Calculated properties

At the MS-PBEl level, V3Te (space group Pm-3n, #223) shows an energy of formation of -0.23 eV/atom.
According to PBEsol+D3(BJ), ordered CdS0.8Te0.2 (space group I-4m2, #119) (remark: doubtful: it includes the strain energy of another functional's geometry) has an energy of formation of -0.55 eV/atom.
At the r²SCAN-L level, CuRh2Hf (space group Fm-3m, #225) shows an energy of formation of -0.61 eV/atom.
At the r²SCAN+SOC level, Mg2LaYZn4In2 (space group C222) shows an energy of formation of -0.40 eV/atom.
At the PET-OMat-S (machine-learned potential) level, Pt5ZrAs (space group P4/mmm, #123) shows an energy of formation of -0.72 eV/atom.
At the rVV10 level, ZrPd2Zn3 (space group P4mm) (remark: doubtful: it includes the strain energy of another functional's geometry) shows an energy of formation of -0.39 eV/atom.
At the mBEEF level, Ru2CaSiP (space group I4mm, #107) shows an energy of formation of -0.85 eV/atom.
According to HSE06, CuZrTi (space group I4mm, #107) (remark: doubtful: it includes the strain energy of another functional's geometry) has an energy of formation of -0.09 eV/atom.
According to PBEsol, TiSi (titanium monosilicide) (space group Cmcm, #63) has an energy of formation of -0.85 eV/atom. When TiSi (orthorhombic, Pnma) is measured, the formation enthalpy is -39.2 kcal/mol.
According to PET-OMAD-S (machine-learned potential), ScTiB4 (space group P6/mmm) (1 + 1 superlattice) has an energy of formation of -1.02 eV/atom.
At the r²SCAN+D3(BJ) level, ZrSnPtS6 (space group P3m1) shows an energy of formation of -0.99 eV/atom.
According to WC, BaAlF6 (space group Fm-3m) has an energy of formation of -3.12 eV/atom.
At the OFR2 level, In2MnCuF6 (space group Fm-3m) (remark: doubtful: it includes the strain energy of another functional's geometry) shows an energy of formation of -1.85 eV/atom.
According to r2SCAN, ordered Mg0.5Cd0.5Se (space group Pc, #7) has an energy of formation of -1.05 eV/atom.
According to HSE06, Rb2SrMgBi2 (space group P-4m2) has an energy of formation of -0.66 eV/atom.
At the LDA level, InAuZr (space group P6_3/mmc, #194) (remark: doubtful: it includes the strain energy of another functional's geometry) shows an energy of formation of -0.49 eV/atom.